Relaxed structures from a DFT study of a Si dangling bond (backed by three Si, a model of the Pb1 centre) near the interface of SiO2 on Si(001) (model 2)

They can include metastable forms and reference structures, such as a clean host or a free molecule. Learned potentials proposed many of the starting structures, and made any amorphous part.

A reaction's end (FH6O84Si167, net moment 1 μB), relaxed in r2SCAN:
258
Lattice="12.1738 0 0 0 12.1738 0 0.0833 -0.0539 29.9199" pbc="T T T"
Si 8.964 6.855 0.182
Si 7.041 10.732 0.538
Si 4.118 5.284 0.674
O 7.773 7.862 0.663
Si 0.954 0.404 0.82
O 8.499 5.483 0.907
Si 10.06 2.978 1.097
O 3.933 6.841 1.077
Si 11.017 7.671 1.111
H 3.549 1.226 1.158
Si 4.934 1.76 1.23
Si 0.017 4.08 1.199
O 2.07 11.434 1.17
Si 10.947 11.611 1.239
Si 7.337 8.823 1.937
O 3.01 9.135 1.936
H 0.235 8.94 2.06
Si 6.179 0.053 2.217
Si 8.713 4.551 2.24
Si 1.146 2.338 2.295
Si 4.75 3.771 2.365
Si 12.052 6.049 2.447
Si 3.569 7.678 2.433
Si 9.953 1.111 2.486
Si 11.123 9.686 2.523
Si 2.542 10.604 2.497
Si 5.614 8.021 3.538
Si 7.958 0.652 3.643
Si 6.738 4.262 3.559
Si 9.091 9.151 3.613
Si 4.388 11.523 3.638
Si 2.966 3.028 3.677
Si 1.791 6.709 3.689
Si 10.265 5.455 3.806
Si 11.662 1.827 3.88
Si 0.694 10.359 3.952
Si 6.145 6.132 4.91
Si 3.696 1.194 4.989
Si 7.325 2.468 5.005
Si 2.394 4.869 5.045
Si 4.96 9.735 5.04
Si 8.529 10.98 5.015
Si 9.665 7.338 5.056
Si 0.073 0.025 5.231
Si 10.976 3.667 5.155
Si 1.233 8.465 5.175
Si 4.297 5.495 6.313
Si 5.505 1.841 6.369
Si 9.125 3.042 6.435
Si 7.873 6.71 6.415
Si 11.521 7.902 6.444
Si 3.119 9.108 6.417
Si 6.736 10.369 6.416
Si 10.343 11.557 6.432
Si 1.938 0.619 6.474
Si 0.625 4.289 6.484
Si 4.895 3.676 7.726
Si 6.114 0.02 7.752
Si 9.744 1.208 7.783
Si 1.272 2.443 7.806
Si 8.516 4.881 7.776
Si 12.157 6.102 7.826
Si 3.694 7.284 7.758
Si 7.297 8.538 7.78
Si 10.952 9.739 7.795
Si 2.5 10.937 7.791
Si 7.929 0.6 9.132
Si 11.598 1.793 9.131
Si 3.089 3.067 9.143
Si 6.7 4.264 9.136
Si 1.847 6.726 9.133
Si 5.48 7.927 9.143
Si 9.123 9.129 9.138
Si 0.635 10.346 9.126
Si 4.311 11.58 9.136
Si 10.334 5.472 9.164
Si 3.68 1.216 10.504
Si 7.295 2.404 10.482
Si 10.955 3.611 10.477
Si 2.458 4.896 10.481
Si 6.112 6.111 10.49
Si 9.738 7.325 10.502
Si 1.237 8.546 10.517
Si 4.884 9.765 10.505
Si 8.537 10.955 10.503
Si 0.033 12.146 10.521
Si 9.127 2.972 11.826
Si 0.612 4.26 11.801
Si 4.288 5.499 11.836
Si 1.871 0.575 11.884
Si 5.493 1.803 11.882
Si 7.923 6.739 11.865
Si 11.556 7.948 11.864
Si 3.055 9.195 11.877
Si 6.709 10.375 11.856
Si 10.374 11.512 11.881
Si 1.257 2.448 13.149
Si 8.508 4.833 13.106
Si 12.131 6.079 13.141
Si 9.719 1.143 13.22
Si 4.91 3.668 13.19
Si 3.698 7.348 13.157
Si 7.361 8.607 13.234
Si 10.988 9.729 13.333
Si 6.042 12.134 13.274
Si 2.439 10.952 13.358
Si 1.809 6.745 14.389
Si 11.606 1.8 14.459
Si 3.088 3.044 14.511
Si 6.748 4.273 14.541
Si 10.279 5.435 14.476
Si 5.527 7.967 14.525
Si 7.878 0.521 14.607
Si 9.145 9.171 14.718
Si 0.606 10.352 14.775
Si 4.275 11.506 14.759
Si 2.546 4.986 15.7
Si 10.975 3.605 15.784
Si 6.359 6.207 15.828
Si 7.402 2.445 15.861
Si 9.409 7.117 15.884
Si 12.152 0.146 16.025
Si 3.67 1.285 15.969
Si 1.162 8.353 15.982
Si 4.864 9.574 16.126
Si 8.492 10.988 16.169
O 7.874 6.658 16.448
Si 0.613 4.485 16.958
Si 4.224 6.035 17.039
Si 11.492 7.29 17.141
Si 5.567 1.985 17.206
Si 9.354 2.607 17.189
Si 10.103 0.279 17.259
Si 1.798 0.906 17.349
Si 3.213 8.227 17.297
O 12.13 5.856 17.612
Si 6.75 9.957 17.554
O 5.311 3.33 18.087
H 2.165 11.949 18.238
O 6.023 0.844 18.262
Si 1.453 2.99 18.513
O 11.338 8.088 18.541
O 9.132 3.384 18.644
Si 4.259 4.396 18.703
O 2.999 8.537 18.9
O 2.882 3.598 19.041
Si 6.017 11.602 19.029
O 9.886 10.161 19.18
O 8.832 7.835 19.424
Si 7.278 8.383 19.356
Si 10.478 11.65 19.414
O 6.247 7.115 19.498
Si 10.235 8.642 19.559
O 4.521 11.367 19.622
O 0.46 2.901 19.792
O 12.05 11.664 19.865
O 4.863 4.929 20.104
Si 8.891 3.207 20.24
O 7.051 11.69 20.279
O 7.88 1.975 20.484
Si 2.931 8.331 20.507
H 7.061 9.193 20.577
O 9.637 0.065 20.672
Si 5.367 6.36 20.654
O 2.318 0.024 20.807
O 1.432 7.909 20.94
Si 8.107 0.471 21.034
O 10.297 2.876 20.96
O 8.226 4.496 20.97
O 4.061 7.265 20.997
O 10.961 8.662 20.992
Si 3.647 11.271 20.975
Si 11.88 2.73 21.202
O 3.237 9.736 21.227
Si 0.742 12.085 21.183
Si 12.187 7.895 21.722
O 0.147 1.288 21.781
O 11.706 6.355 21.778
O 6.295 5.992 21.938
O 4.553 11.729 22.225
O 0.117 3.832 22.29
Si 7.317 4.775 22.297
O 0.65 10.949 22.3
H 7.922 0.372 22.483
O 6.567 3.396 22.734
Si 11.99 5.272 22.931
O 0.111 8.6 23.188
O 8.217 5.209 23.576
Si 12.206 10.178 23.562
O 1.122 5.776 23.71
Si 4.578 0.007 23.771
O 4.939 1.574 23.765
O 10.688 10.712 23.765
O 10.785 5.291 23.988
Si 6.102 2.631 24.089
O 3.12 11.889 24.408
Si 9.405 4.766 24.59
O 5.689 11.402 24.633
O 9.539 3.152 24.691
O 7.317 1.838 24.826
O 8.177 10.617 24.752
O 5.533 6.351 24.934
O 6.269 8.876 24.945
O 0.938 10.479 24.878
O 3.206 5.134 24.951
Si 9.7 11.076 24.995
O 5.504 3.742 25.085
O 9.648 0.519 25.186
Si 1.635 5.38 25.174
Si 6.7 10.38 25.344
Si 8.829 1.897 25.418
Si 4.702 5.072 25.474
Si 2.365 10.96 25.488
O 0.925 3.979 25.63
Si 5.993 7.588 25.863
O 3.287 9.691 25.889
O 9.176 5.419 26.055
O 1.33 6.617 26.171
O 10.278 10.187 26.206
O 2.9 2.429 26.438
Si 1.38 2.887 26.747
O 7.338 7.211 26.674
O 0.433 1.546 26.833
O 4.822 7.888 26.937
O 2.139 11.751 26.877
O 8.799 2.209 27.002
O 6.656 10.524 26.977
H 3.612 2.539 27.077
O 4.653 5.133 27.093
Si 8.214 5.976 27.227
Si 3.698 8.98 27.296
O 11.998 8.483 27.354
Si 11.118 9.849 27.533
Si 1.066 7.421 27.559
Si 0.887 0.211 27.67
O 7.232 4.763 27.686
O 11.996 11.183 27.842
O 2.39 8.29 27.946
O 5.362 2.888 28.074
Si 5.704 4.482 28.118
O 1.261 3.638 28.158
O 5.476 0.27 28.275
O 4.402 10.032 28.325
Si 5.818 10.844 28.358
O 9.291 0.142 28.509
Si 8.873 1.707 28.521
O 9.057 6.528 28.497
O 0.869 6.231 28.667
O 9.988 9.759 28.724
Si 5.84 1.659 29.032
O 1.279 0.714 29.164
O 7.437 1.817 29.247
Si 1.309 4.779 29.28
O 9.859 2.635 29.406
O 5.465 5.124 29.574
Si 9.405 11.06 29.569
O 2.854 4.795 29.811
F 12.053 8.247 29.887

A reaction's end (FH6O84Si167, net moment 1 μB), relaxed in r2SCAN:
258
Lattice="12.1738 0 0 0 12.1738 0 0.0833 -0.0539 29.9199" pbc="T T T"
Si 9.008 6.895 0.228
H 1.545 10.117 0.199
Si 7.028 10.74 0.532
O 7.8 7.905 0.65
Si 4.101 5.265 0.667
Si 0.935 0.419 0.829
O 8.502 5.514 0.913
H 3.527 1.229 1.12
Si 10.06 2.998 1.096
O 3.868 6.819 1.06
Si 11.081 7.66 1.118
Si 4.912 1.76 1.215
Si 0.024 4.083 1.218
O 2.061 11.407 1.153
Si 10.914 11.641 1.247
Si 7.312 8.832 1.933
O 3.014 9.129 1.913
Si 6.154 0.054 2.204
Si 8.711 4.565 2.234
Si 1.139 2.332 2.31
Si 4.733 3.761 2.364
Si 3.545 7.659 2.423
Si 11.022 9.622 2.399
Si 9.923 1.136 2.484
Si 12.047 6.04 2.475
Si 2.537 10.582 2.516
Si 6.729 4.255 3.547
Si 5.593 7.997 3.515
Si 7.931 0.651 3.637
Si 9.06 9.167 3.584
Si 4.38 11.514 3.64
Si 2.963 3.006 3.685
Si 1.791 6.676 3.699
Si 10.256 5.442 3.82
Si 0.624 10.209 3.821
Si 11.644 1.804 3.879
Si 6.13 6.118 4.901
Si 3.679 1.17 4.992
Si 7.303 2.462 4.999
Si 9.642 7.342 5.035
Si 4.942 9.708 5.026
Si 8.498 10.97 4.999
Si 2.387 4.839 5.051
Si 0.04 12.094 5.126
Si 10.96 3.643 5.163
Si 1.218 8.424 5.169
Si 4.289 5.474 6.311
Si 1.888 0.552 6.417
Si 5.488 1.823 6.366
Si 9.106 3.019 6.435
Si 7.861 6.698 6.402
Si 11.498 7.878 6.433
Si 3.1 9.089 6.405
Si 6.715 10.349 6.404
Si 10.328 11.528 6.401
Si 0.611 4.264 6.483
Si 6.099 -0.001 7.744
Si 4.88 3.656 7.724
Si 3.678 7.265 7.748
Si 9.734 1.179 7.766
Si 1.245 2.391 7.769
Si 8.5 4.866 7.766
Si 12.141 6.081 7.819
Si 7.281 8.521 7.771
Si 10.935 9.719 7.781
Si 2.481 10.913 7.778
Si 7.919 0.574 9.12
Si 11.581 1.769 9.119
Si 3.063 3.029 9.117
Si 6.688 4.245 9.13
Si 1.831 6.707 9.124
Si 5.464 7.91 9.134
Si 9.108 9.111 9.129
Si 0.618 10.325 9.117
Si 4.292 11.562 9.124
Si 10.318 5.453 9.157
Si 3.667 1.196 10.495
Si 7.288 2.383 10.47
Si 10.942 3.59 10.466
Si 2.439 4.866 10.46
Si 6.098 6.094 10.481
Si 9.726 7.309 10.494
Si 1.223 8.527 10.509
Si 4.869 9.748 10.496
Si 8.525 10.936 10.498
Si 12.193 12.126 10.514
Si 9.116 2.953 11.818
Si 0.599 4.241 11.792
Si 4.271 5.475 11.82
Si 6.695 10.36 11.849
Si 1.858 0.558 11.878
Si 5.483 1.785 11.871
Si 7.91 6.724 11.857
Si 11.543 7.931 11.858
Si 3.042 9.178 11.87
Si 10.362 11.496 11.876
Si 1.247 2.433 13.143
Si 8.499 4.818 13.097
Si 12.121 6.062 13.134
Si 3.686 7.328 13.145
Si 9.71 1.128 13.216
Si 4.901 3.651 13.18
Si 7.35 8.593 13.227
Si 10.979 9.714 13.328
Si 6.033 12.12 13.268
Si 2.429 10.937 13.353
Si 1.799 6.729 14.383
Si 11.597 1.788 14.456
Si 3.08 3.031 14.504
Si 6.739 4.26 14.532
Si 10.27 5.42 14.47
Si 5.515 7.951 14.516
Si 7.869 0.512 14.604
Si 9.135 9.158 14.711
Si 0.597 10.34 14.771
Si 4.266 11.494 14.754
Si 2.54 4.973 15.696
Si 10.968 3.593 15.784
Si 6.35 6.194 15.821
Si 7.398 2.439 15.858
Si 9.4 7.105 15.878
Si 12.146 0.137 16.023
Si 3.664 1.276 15.966
Si 1.156 8.341 15.976
Si 4.857 9.562 16.121
Si 8.486 10.978 16.164
O 7.866 6.645 16.441
Si 0.608 4.476 16.956
Si 4.219 6.023 17.036
Si 11.485 7.281 17.135
Si 5.563 1.981 17.202
Si 9.349 2.598 17.195
Si 10.098 0.27 17.257
Si 1.792 0.901 17.348
Si 3.208 8.215 17.294
Si 6.746 9.949 17.548
O 12.123 5.847 17.608
O 5.307 3.322 18.09
H 2.159 11.942 18.235
O 6.031 0.841 18.252
Si 1.453 2.988 18.515
O 11.335 8.085 18.533
O 9.135 3.368 18.655
Si 4.26 4.392 18.707
O 2.995 8.523 18.899
O 2.881 3.596 19.044
Si 6.02 11.601 19.023
O 9.889 10.16 19.186
O 8.833 7.834 19.424
Si 7.279 8.381 19.353
Si 10.477 11.651 19.416
O 6.251 7.111 19.495
Si 10.237 8.639 19.558
O 4.524 11.37 19.614
O 0.461 2.904 19.794
O 12.049 11.672 19.867
O 4.868 4.928 20.107
Si 8.899 3.21 20.255
O 7.056 11.694 20.271
O 7.884 1.982 20.512
Si 2.935 8.328 20.508
H 7.059 9.194 20.571
O 9.638 0.07 20.672
Si 5.375 6.359 20.656
O 2.32 0.03 20.795
Si 8.107 0.47 21.039
O 10.307 2.887 20.978
O 8.241 4.505 20.979
O 4.069 7.265 20.999
O 1.438 7.91 20.951
O 10.966 8.657 20.989
Si 3.648 11.275 20.966
Si 11.892 2.741 21.212
O 3.241 9.739 21.216
Si 0.747 12.094 21.181
Si 12.191 7.9 21.731
O 0.157 1.296 21.786
O 11.713 6.361 21.801
O 6.31 6.003 21.94
O 4.548 11.735 22.218
O 0.145 3.844 22.294
Si 7.344 4.799 22.312
O 0.663 10.956 22.298
H 7.919 0.354 22.487
O 6.595 3.427 22.765
Si 12.02 5.279 22.949
O 0.107 8.615 23.192
O 8.258 5.241 23.582
Si 12.224 10.195 23.567
O 4.965 1.584 23.745
O 1.154 5.8 23.719
Si 4.589 0.021 23.76
O 10.719 10.755 23.789
O 10.826 5.285 24.02
Si 6.109 2.649 24.103
O 3.129 11.938 24.413
Si 9.431 4.783 24.61
O 5.696 11.396 24.61
O 9.54 3.167 24.706
O 8.2 10.667 24.741
O 7.32 1.854 24.847
O 6.352 8.88 24.92
O 0.971 10.479 24.875
O 3.24 5.275 25.02
O 5.641 6.346 24.954
Si 9.724 11.098 25.02
O 5.464 3.744 25.09
O 9.668 0.54 25.237
Si 1.649 5.409 25.193
Si 6.728 10.399 25.324
Si 8.832 1.915 25.44
Si 4.745 5.115 25.501
Si 2.39 10.985 25.483
O 1.013 3.953 25.569
Si 6.088 7.607 25.86
O 3.347 9.732 25.852
O 9.215 5.436 26.079
O 1.225 6.573 26.236
O 10.277 10.158 26.212
O 2.924 2.454 26.631
O 7.419 7.254 26.704
O 0.463 1.59 26.841
Si 1.392 2.938 26.78
O 4.903 7.927 26.909
O 2.141 11.751 26.882
O 8.78 2.247 27.02
O 6.668 10.54 26.958
O 4.718 5.173 27.119
H 3.648 2.721 27.207
Si 3.757 8.999 27.246
Si 8.284 6.014 27.27
O 12.016 8.52 27.471
Si 1.082 7.45 27.598
Si 11.123 9.887 27.556
Si 0.895 0.242 27.662
O 7.29 4.815 27.742
O 2.464 8.261 27.85
O 11.952 11.265 27.785
O 5.414 2.927 28.081
O 1.119 3.789 28.113
Si 5.76 4.519 28.15
O 5.513 0.297 28.257
O 4.415 10.057 28.302
Si 5.835 10.868 28.339
O 9.256 0.156 28.491
Si 8.87 1.729 28.532
O 9.138 6.558 28.537
O 0.905 6.358 28.806
O 10.004 9.795 28.75
Si 5.858 1.681 29.034
O 1.284 0.712 29.172
O 7.449 1.846 29.289
Si 1.295 4.84 29.308
O 9.881 2.64 29.404
O 5.483 5.136 29.61
Si 9.392 11.096 29.572
F 0.965 9.5 29.748
O 2.868 4.747 29.758

A reaction's end (FH6O84Si167, net moment 1 μB), relaxed in r2SCAN:
258
Lattice="12.1738 0 0 0 12.1738 0 0.0833 -0.0539 29.9199" pbc="T T T"
F 0.122 8.368 0.113
Si 9.099 6.948 0.197
H 11.962 10.847 0.229
Si 6.982 10.723 0.539
Si 4.126 5.281 0.672
O 7.883 7.909 0.703
Si 0.986 0.476 0.847
O 8.675 5.553 0.906
H 3.539 1.26 1.139
Si 10.09 2.99 1.065
O 3.925 6.837 1.067
Si 11.194 7.774 1.141
Si 4.929 1.774 1.232
Si 0.037 4.098 1.198
O 2.087 11.488 1.18
Si 10.947 11.506 1.193
O 3.009 9.127 1.895
Si 7.313 8.83 1.954
Si 6.154 0.053 2.217
Si 8.766 4.576 2.221
Si 1.178 2.386 2.31
Si 9.969 1.126 2.437
Si 4.761 3.78 2.369
Si 3.56 7.675 2.42
Si 12.083 6.055 2.461
Si 10.965 9.629 2.549
Si 2.53 10.586 2.471
Si 6.765 4.281 3.528
Si 5.596 8.005 3.529
Si 7.962 0.656 3.615
Si 4.369 11.507 3.636
Si 2.997 3.034 3.7
Si 1.818 6.683 3.702
Si 9 9.175 3.664
Si 10.287 5.459 3.813
Si 0.648 10.23 3.838
Si 11.675 1.803 3.853
Si 6.146 6.124 4.905
Si 3.695 1.177 4.988
Si 7.329 2.475 4.977
Si 4.954 9.723 5.034
Si 8.496 11.006 5.034
Si 10.986 3.646 5.143
Si 2.413 4.856 5.065
Si 9.642 7.336 5.06
Si 0.065 12.112 5.136
Si 1.237 8.433 5.171
Si 4.31 5.486 6.323
Si 1.909 0.571 6.425
Si 5.509 1.836 6.354
Si 9.126 3.033 6.42
Si 7.864 6.695 6.421
Si 11.513 7.887 6.434
Si 3.115 9.096 6.413
Si 6.714 10.37 6.423
Si 10.349 11.544 6.408
Si 0.628 4.268 6.48
Si 4.896 3.661 7.724
Si 6.105 0.021 7.752
Si 9.749 1.196 7.766
Si 1.261 2.403 7.777
Si 8.511 4.865 7.773
Si 12.15 6.086 7.817
Si 3.694 7.276 7.758
Si 7.292 8.533 7.777
Si 10.948 9.729 7.783
Si 2.493 10.924 7.78
Si 7.933 0.587 9.12
Si 11.594 1.78 9.123
Si 3.079 3.04 9.121
Si 6.699 4.246 9.136
Si 1.841 6.712 9.124
Si 5.478 7.921 9.143
Si 9.12 9.12 9.132
Si 0.63 10.333 9.118
Si 4.3 11.575 9.13
Si 10.329 5.459 9.159
Si 3.673 1.206 10.501
Si 7.297 2.388 10.477
Si 10.952 3.598 10.471
Si 2.45 4.874 10.463
Si 6.109 6.099 10.483
Si 9.735 7.315 10.496
Si 1.232 8.534 10.509
Si 4.879 9.759 10.5
Si 8.536 10.946 10.497
Si 0.028 12.134 10.515
Si 9.126 2.96 11.823
Si 0.609 4.248 11.795
Si 4.281 5.482 11.822
Si 1.864 0.565 11.881
Si 5.491 1.79 11.876
Si 7.919 6.729 11.86
Si 11.552 7.937 11.859
Si 3.05 9.185 11.871
Si 6.705 10.368 11.851
Si 10.371 11.503 11.878
Si 1.253 2.439 13.147
Si 8.506 4.823 13.101
Si 12.129 6.068 13.135
Si 3.693 7.334 13.147
Si 9.717 1.133 13.218
Si 4.908 3.657 13.182
Si 7.357 8.599 13.227
Si 10.984 9.719 13.329
Si 6.038 12.125 13.271
Si 2.434 10.942 13.354
Si 1.806 6.735 14.384
Si 11.603 1.792 14.459
Si 3.086 3.036 14.506
Si 6.744 4.265 14.535
Si 10.277 5.425 14.472
Si 5.521 7.956 14.518
Si 7.874 0.515 14.605
Si 9.14 9.162 14.713
Si 0.602 10.343 14.772
Si 4.27 11.497 14.756
Si 2.543 4.978 15.697
Si 10.972 3.597 15.784
Si 6.355 6.199 15.823
Si 7.399 2.44 15.858
Si 9.405 7.109 15.879
Si 12.149 0.139 16.025
Si 3.667 1.278 15.966
Si 1.16 8.344 15.977
Si 4.859 9.564 16.123
Si 8.487 10.981 16.165
O 7.871 6.649 16.442
Si 0.611 4.479 16.957
Si 4.222 6.027 17.038
Si 11.489 7.285 17.136
Si 5.564 1.981 17.203
Si 9.35 2.601 17.191
Si 10.099 0.272 17.256
Si 1.795 0.902 17.349
Si 3.209 8.218 17.297
O 12.126 5.851 17.609
Si 6.746 9.951 17.552
O 5.309 3.323 18.088
H 2.165 11.944 18.237
O 6.023 0.839 18.257
Si 1.452 2.988 18.515
O 11.336 8.088 18.533
O 9.131 3.376 18.647
Si 4.26 4.392 18.705
O 2.992 8.525 18.901
O 2.882 3.595 19.043
Si 6.015 11.599 19.027
O 9.882 10.156 19.186
O 8.832 7.828 19.419
Si 7.278 8.378 19.353
Si 10.474 11.647 19.412
O 6.246 7.112 19.498
Si 10.234 8.636 19.556
O 4.52 11.369 19.625
O 0.461 2.903 19.795
O 12.046 11.664 19.861
O 4.867 4.926 20.106
Si 8.892 3.208 20.245
O 7.052 11.691 20.275
O 7.879 1.977 20.494
Si 2.93 8.326 20.51
H 7.065 9.191 20.572
O 9.635 0.068 20.668
Si 5.37 6.358 20.657
O 2.312 0.021 20.802
Si 8.106 0.471 21.034
O 10.299 2.881 20.966
O 8.23 4.499 20.973
O 4.062 7.261 20.998
O 1.432 7.907 20.951
O 10.96 8.65 20.99
Si 3.643 11.27 20.976
Si 11.882 2.732 21.206
O 3.237 9.734 21.223
Si 0.737 12.085 21.18
Si 12.185 7.893 21.731
O 0.145 1.287 21.78
O 11.709 6.353 21.797
O 6.302 5.998 21.94
O 4.538 11.732 22.231
O 0.125 3.83 22.298
Si 7.33 4.787 22.305
O 0.643 10.947 22.296
H 7.92 0.364 22.483
O 6.575 3.413 22.747
Si 12.007 5.269 22.946
O 0.098 8.607 23.194
O 8.241 5.223 23.577
Si 12.196 10.187 23.563
O 1.152 5.774 23.708
Si 4.562 0.019 23.774
O 4.939 1.583 23.759
O 10.681 10.731 23.767
O 10.811 5.286 24.015
Si 6.099 2.64 24.093
O 3.101 11.917 24.415
Si 9.416 4.787 24.611
O 5.66 11.402 24.642
O 9.531 3.173 24.733
O 8.158 10.664 24.735
O 7.315 1.841 24.823
O 0.926 10.492 24.879
O 3.231 5.211 25.016
O 5.598 6.356 24.962
O 6.298 8.883 24.956
Si 9.688 11.088 24.996
O 5.492 3.747 25.09
O 9.654 0.531 25.209
Si 1.647 5.412 25.188
Si 6.694 10.399 25.345
Si 8.82 1.904 25.433
Si 4.737 5.097 25.503
Si 2.353 10.975 25.489
O 0.959 3.997 25.629
Si 6.025 7.607 25.89
O 3.278 9.701 25.869
O 9.191 5.472 26.064
O 1.281 6.645 26.172
O 10.232 10.151 26.192
O 2.924 2.445 26.467
Si 1.399 2.904 26.748
O 7.357 7.254 26.737
O 0.45 1.566 26.812
O 4.826 7.91 26.932
O 2.129 11.748 26.89
O 8.757 2.202 27.018
O 6.652 10.543 26.979
H 3.635 2.582 27.102
O 4.726 5.159 27.121
Si 8.27 6.034 27.27
Si 3.691 8.996 27.278
O 11.975 8.498 27.419
Si 11.081 9.863 27.527
Si 1.052 7.439 27.572
Si 0.867 0.224 27.656
O 7.307 4.814 27.757
O 11.942 11.223 27.757
O 2.388 8.299 27.929
O 5.433 2.915 28.081
O 1.247 3.65 28.159
Si 5.773 4.508 28.15
O 5.496 0.297 28.277
O 4.379 10.065 28.299
Si 5.8 10.864 28.352
O 9.26 0.131 28.517
Si 8.871 1.704 28.534
O 9.154 6.605 28.509
O 0.865 6.241 28.674
O 9.96 9.76 28.724
Si 5.865 1.678 29.049
O 1.223 0.715 29.166
O 7.458 1.828 29.304
Si 1.323 4.79 29.278
O 9.89 2.636 29.377
O 5.503 5.129 29.609
Si 9.334 11.043 29.577
O 2.881 4.794 29.774
